Computed values

crystal; symmetry; system; method; remark; result
Nb2Sn2S3Se5; P3m1; -; r²SCAN; doubtful; density of states within about 0.4 eV of the Fermi level 0.477 states/eV per atom
LiCuO; Cmme, orthorhombic; -; r²SCAN; -; theoretical band gap 1.39 eV
Ru6Rh7Co; P3m1, trigonal; -; GGA-PBE; -; formation energy 0.03 eV/atom
WMoS4; -; 2D sheet, on the lattice of WMoSe4; GGA-PBEsol; -; electron affinity 4.79 eV
AgCuAs2S2; Pmn2_1, orthorhombic; -0.5% uniaxial strain along [100]; GGA-PBEsol; -; "longest distance from Ag to its first shell of neighbours 2.523 Å; mean transverse strain 0.157 %"
dhcp Al; P6_3/mmc, hexagonal; +0.75% shear strain between [1-100] and [11-20]; GGA-PBE; -; "mean distance to the nearest neighbour 2.842 Å; shortest distance from Al to its first shell of neighbours 2.842 Å; longest distance from Al to its first shell of neighbours 2.872 Å"
HfTi3O8; C2/m; -; r²SCANh; -; theoretical smallest direct gap 3.136 eV
CdZnO2; P3m1, trigonal; -1% biaxial strain in the (0001) plane; GGA-PBEsol; -; "lattice constant a 3.346 Å; lattice constant c 5.691 Å; density 6.314 g/cm³; mean distance to the nearest neighbour 2.013 Å; shortest distance from Zn to its first shell of neighbours 1.935 Å; longest distance from Zn to its first shell of neighbours 2.023 Å"